Calculated properties

PBE predicts that InLiO in P4/mmm has a N(E) within ~0.4 eV of EF of 0.164 states/eV per atom.
GFN1-xTB (tight binding) predicts that TaMo3S8 in P-6m2 (remark: doubtful: it relaxed to a cell whose proportions differ from the given one's by over 8%) has a N(E) within ~0.4 eV of EF of 0.220 states/eV per atom.
PBEsol gives CrTi6C4Zr in P-6m2 a N(E) within ~0.4 eV of EF of 0.611 states/eV per atom, a spin polarisation in the vicinity of the Fermi level of 2.96 % and a highest spin magnetic moment among all atomic sites of 2.499 μB.
SCAN predicts that HfZr5C3N3 in Cm (on the lattice of HfTi5C3N3) has a N(E) within ~0.4 eV of EF of 0.193 states/eV per atom.